Calculated properties

Within r2SCAN meta-GGA, KNaGeO3 (space group Pna21) is found to have a static k value of 8.4.

Within HSE06 + SOC, n-type carriers in orthorhombic potassium cyanide (space group Pmmn) is found to have a (PF/τ)_max (300 K, abs(S) ≥ 100 μV/K) of 6.9 ×10¹⁰ W/(m K² s).

Within r2SCAN+U and HSE06, MgV4O10 (space group Amm2) is found to have an electronic part of the relative permittivity (εel) of 3.61, a phonon contribution to the static permittivity of 7.08, a refractive index of 1.90, a birefringence magnitude of 0.270, a reflectance in the transparent region below the gap of 0.097 and an electronic polarizability αe of 22.5 Å³ per formula unit.

Within r2SCAN meta-GGA, Ba4Cu2O7 (space group P21/c) is found to have a frequency of the highest polar LO mode of 611 1/cm.